Simulation summary

- amorphous Al2O3/amorphous InGaZn4O7 heterostructure, O atom (bonded to 1 Ga at 1.86 Å and 3 Zn at 2.00 to 2.11 Å; 3.3 Å from the defect's centre; 4.2 Å into the amorphous InGaZn4O7 from the interface) at an O vacancy (charge +2; 1.0 Å into the amorphous InGaZn4O7 from the interface) in a stack: r²SCAN ΔSCF on HSE06 geometries (remark: atoms' shifts narrowly missed their lab check; one small model of the interface; includes a wider rearrangement of the stack) core-level O 1s binding-energy shift (relative to the same atom without the defect) 0.06 eV
- bare (0001)-oriented β-Si3N4 surface, C atom (in C8H12Pt; bonded to 3 C) of reacted Pt(MeCp)Me3 (split into C9H15Pt (on N and Si) and H (on N)), adsorbed at an areal density of 0.67/nm²: HSE06 ΔSCF on r²SCAN+rVV10 geometries (remark: its lab check passed, but had no case like this; the surface is metastable, as it has a lower form; other products may be lower; less sure, as electrons probably drifted into a level that the hole pulls down) core-level C 1s binding energy (from the vacuum level of the adsorbate-free surface, calibrated to one measured line) 290.71 eV
- monoclinic HfO2, space group P21/c, with Ba on 6.25% and Mo on 6.25% of cation sites, fully relaxed, single Hf28Ba2Mo2O64 SQS: HSE06 on r²SCAN+rVV10 geometries (remark: not checked against measurements) highest filled level relative to the polar Pca21 phase's (aligned at the anions) 0.01 eV, lowest empty level relative to the polar Pca21 phase's (aligned at the anions) 0.17 eV
- Al on In's site with added F near the interface of amorphous HfO2 on amorphous In2O3, 0.3 Å into the amorphous In2O3 from interface 1: hybrid DFT (HSE06) (remark: one site in one model; the passivant doesn't stay bonded at the defect; not checked against measurements) passivation reaction energy (negative if exothermic) exchanging atoms with F2 molecules (Fermi level at mid-gap of amorphous In2O3) -1.11 eV, passivation reaction energy (negative if exothermic) from HF, releasing 1/2 H2 (Fermi level at mid-gap of amorphous In2O3) 1.80 eV
- α-cristobalite SiO2(101) with 4.9 single silanols per nm², etch step (*O)3SiF + HF(g) → (*O)2SiF2 + *OH (HF breaking the Si-O back bond; biaxially strained by -2%), 1.57 nm² cell: r²SCAN+rVV10 (remark: charges from the smooth valence density) Bader charge of the reacting O atom at the transition state -1.57 e, Bader charge of the reacting Si atom at the transition state 3.27 e, Bader charge of the reacting F atom at the transition state -0.80 e, Bader charge of the reacting H atom at the transition state 0.69 e
- a shorted capacitor of wurtzite Ga0.67Sc0.33N (0001) between Zr(0001) electrodes, 8 cation planes thick, ordered alloy with zigzag chains of the rarer cation, hcp Zr strained to fit the film, single domain: r²SCAN+rVV10 (remark: not checked against measurements; an interface reacted; rough, as the potential in the film isn't linear) electric displacement field in the film's middle 118.9 μC/cm²
- elementary step C2H2* → CHC* + H* on the Al/Cu-terminated θ-CuAl2(101) surface: harmonic transition-state theory on RPBE//rev-vdW-DF2 log10 of the forward rate constant in s⁻¹ (200 °C) -4.5, log10 of the forward rate constant in s⁻¹ (300 °C) -1.3, log10 of the forward rate constant in s⁻¹ (400 °C) 0.9, log10 of the backward rate constant in s⁻¹ (300 °C, per site at unit coverages) 5.3, log10 of the reaction probability per collision from the gas (300 °C) -6.0
- amorphous In2O3, In atom (bonded to 6 O at 2.14 to 2.27 Å), defect-free, quenched sample 7: LAK on r²SCAN geometries (remark: such values missed their lab check, which had only other elements; a learned potential made the glass) quadrupole coupling C_Q of ¹¹⁵In 119 MHz
- a free-standing (100) film of 6 cation layers cut from β (C2/m) Ga2O3, indexed on a 12.2 × 3.0 × 5.8 Å cell, 2×1 cell, bare, doped with 1 Sn for Ga and 1 N for O per 35 Å² cell, dopants in the outermost cation layer: LDA on r²SCAN+rVV10 geometries (remark: the same calculation in r2SCAN+rVV10 missed its lab check) segregation energy from the film's middle (negative if favorable) 0.024 eV per Sn
- hafnon (HfSiO4), P replacing Si neighboring N replacing O (P_Si–N_O), charge +1, spin 1/2, about Cs symmetry, nucleus: P with 3 O at 1.54 Å and 1 N at 1.63 Å, part of the defect, 1.63 Å from the atom with the most spin: r²SCAN on HSE06 geometries net spin on the atom (in its Voronoi cell) 0.009 electrons
- a-InZnO (In:Zn = 2:1), In atom (with a share of the trapped electrons; neighbours O at 2.13, 2.13, 2.15 and 2.53 Å; nearest metal In at 2.84 Å; 2.26 Å from the defect) at an O vacancy holding one H (charge -1; as H on metal; the missing O was bonded to 4 In; nearest metals In at 2.0 Å, In at 2.2 Å, In at 2.3 Å, In at 2.6 Å and Zn at 3.5 Å): HSE06 ΔSCF on r²SCAN geometries (remark: not checked against measurements; a learned potential made the glass; it may ionize in a larger cell; metals trap two of the electrons, and in HSE06 such forms are almost never as stable as charge +1; without the cell's charged background, about 0.2 eV higher per unit of positive charge) core-level In 3d binding-energy shift (relative to its element's mean in the defect-free film) -0.34 eV
- *MoOF4 → *MoF4 + *O on Mo(110) predosed with aluminum to 14.3 atoms nm⁻², cell cross-section 1.12 nm^2: r²SCAN+rVV10//rev-vdW-DF2 (remark: the same calculation in rev-vdW-DF2 missed its lab check on clean surfaces' barriers; the barrier may be far too high, as the path may not begin at the reactant's lowest pose; the barrier may be far too high, as the top wasn't joined to the reactant; no saddle, as the path falls straight to the products) energy of the proposed path's top relative to the gas-phase reactant -3.74 eV
- a-InZnO (In:Zn = 5:1), O atom (bonded to 3 In and 1 Zn; 2.89 Å from the defect) at an O vacancy holding two H (charge +2; as one H on metal and a hydroxyl; the missing O was bonded to 3 In; nearest metals In at 2.0 Å, In at 2.1 Å, In at 2.3 Å, Zn at 3.4 Å and In at 3.6 Å): LAK on r²SCAN geometries (remark: such values missed their lab check; a learned potential made the glass) quadrupole coupling C_Q of ¹⁷O -1.98 MHz
- cubic BAs (F-43m, No. 216), Be replacing B (Be_B), charge -1, atom: B with 4 As at 2.06 to 2.08 Å, 3.4 Å from the defect: HSE06 ΔSCF on r²SCAN geometries (remark: such values missed their lab check, which had only other elements; one k-point can split like atoms by about 0.3 eV) core-level B 1s binding-energy shift (relative to the perfect crystal) -0.45 eV
- Ta(CH3OH)(CH3O)3(NH) adsorbate on an ε-TaN(10-11) slab with N termination: r²SCAN+rVV10//rev-vdW-DF2 (remark: the same calculation in rev-vdW-DF2 missed its lab check) formation energy (against Ta(s), CH4(g), H2O(g), NH3(g) and H2(g)) -3.05 eV
- Si-substituted Pca2₁ Hf0.25Zr0.75O2, 3.12% of cation sites, mechanically free, single Zr24Hf7SiO64 SQS, monodomain, long axis as 1, polarization as 3, sign of P taken from the fluorite reference: DFT-PBEsol (remark: not checked against measurements) elastic constant C11 331 GPa, elastic constant C22 367 GPa, elastic constant C33 368 GPa, elastic constant C23 128 GPa, elastic constant C13 105 GPa, elastic constant C12 128 GPa
- solid Zr(C6H6NO)2(OtBu)2 (C6H6NO has SMILES [O-]Cc1ccccn1), molecular crystal, P21/c symmetry, primitive-cell Z = 8, hypothetical structure with the Ti analogue as template: r²SCAN+rVV10//rev-vdW-DF2 (remark: the same calculation in rev-vdW-DF2 missed its lab check on differences between like compounds) static sublimation energy (no vibrations) 162.0 kJ/mol, sublimation enthalpy at 298 K (estimated as the static energy minus 2RT) 157.1 kJ/mol
- dissociation step *Al(C2H5)3Cl → *Al(C2H5)2Cl + *C2H5 on the (110) facet of RuAl terminated by both Al and Ru: RPBE//rev-vdW-DF2 (remark: a bond is so stretched that an adsorbate may be little more than its pieces) activation barrier from the adsorbed reactant 0.29 eV
- θ-Al2O3 (C2/m), Si on Al's site next to interstitial H, charge 0, C1 symmetry, local vibrational mode: the 2nd highest of 3: DFT (r2SCAN) harmonic wavenumber 1751 cm-1, harmonic wavenumber (D in place of the defect's H) 1260 cm-1
- Ge(001) surface with a 2×1 surface unit cell and H termination, reaction H* + H* → H2(g) (recombinative desorption) at neighbouring atoms of two dimers in one row (Ge-H and Sn-H), periodic surface cell, 2.56 nm²: HSE06-D3(BJ)//r²SCAN+rVV10 with a ωB97M-V cluster correction (remark: r2SCAN+rVV10 missed its lab check on barriers) activation barrier 1.90 eV, reverse barrier (from the adsorbed products) 0.59 eV
- transition state of the gas-phase reaction Hf(CH3O)(MeCp)2(CH3) + cyclo[NHSiH2NHSiH2] → Hf(NHSiH2NHSiH2(cyclo[C(CH3)CHCHCHCH]))(CH3O)(MeCp)(CH3), singlet path; second reactant: a molecular model of a silazane ring of two Si; surface modeled: silicon nitride: ωB97X-D3(BJ) (remark: another of the model's groups binds in the highest saddle, which may lie too low) Hf-C distance (breaking bond) 2.93 Å, Hf-C Mayer bond order (breaking bond) 0.30, Si-N distance (breaking bond) 1.90 Å, Si-N Mayer bond order (breaking bond) 0.74, Hf-N distance (forming bond) 2.23 Å, Hf-N Mayer bond order (forming bond) 0.53
- a-GaZnO (Ga:Zn = 1:1), O atom (bonded to 1 Ga and 2 Zn; 3.28 Å from the defect) at an O vacancy holding one H (charge +1; as H on metal; the missing O was bonded to 1 Ga and 3 Zn; nearest metals Zn at 1.7 Å, Zn at 2.0 Å, Ga at 2.1 Å, Zn at 2.9 Å and Ga at 3.4 Å): DFT (r2SCAN) (remark: such values missed their lab check; a learned potential made the glass) quadrupole coupling C_Q of ¹⁷O 4.44 MHz, field-gradient asymmetry η 0.64
- reaction O2* → 2 O* on Si-terminated HfSi(210) (axes b < c < a): r²SCAN+rVV10//rev-vdW-DF2 (remark: the same calculation in rev-vdW-DF2 missed its lab check; it probably has a faster way to split; the saddle is mainly another motion than the bond's breaking) activation barrier from the adsorbed reactant 0.09 eV, energy of the transition state relative to the gas-phase reactant -2.66 eV
- SiC (F-43m, No. 216), Si-site Sn at the 90° C-core Shockley partial, Burgers vector 1/6⟨112⟩, line along ⟨110⟩, glide plane (111), core structure: glide set, with the double-period reconstruction, one defect per 12.3 Å of line: dielectric-dependent r²SCAN hybrid on r²SCAN geometries (remark: the same calculation in r2SCAN missed its lab check in Si) binding energy to the dislocation (positive if they attract, charge 0) 1.03 eV